Calculated properties

- Fe$_2$Be (I4/mcm): PBE maximum local moment m$_{max}$ 2.12 μB, saturation magnetization 1.58 T, magnitude of the spin polarization at the Fermi level 36 %, E(lowest non-FM order) − E(FM) 105 meV per magnetic atom